With r²SCAN with half a core hole, we obtain for an O atom (neighbours Ga at 1.85 Å (which has 4 O), Zn at 2.10 Å (4 O), Zn at 2.14 Å (5 O), In at 2.22 Å (4 O); 2.32 Å from the defect) at an O vacancy (charge 0; the missing O was bonded to 2 In, 1 Ga and 1 Zn; nearest metals In at 2.0 Å, In at 2.1 Å, Ga at 2.4 Å, Zn at 2.4 Å and In at 3.2 Å) in am-InGaZnO4 (smeared by 1 eV, energy axis anchored to the peak position measured for ZnO) (remark: not checked against measurements; a learned potential made the glass) an O K-edge XAS peak cross-section (1st of 3 peaks) of 1.75 Mb, an oxygen K-edge photoabsorption cross section at peak 2 of 3 of 0.64 Mb and a peak absorption cross section σ_peak at the oxygen K edge (3rd peak out of 3) of 0.62 Mb.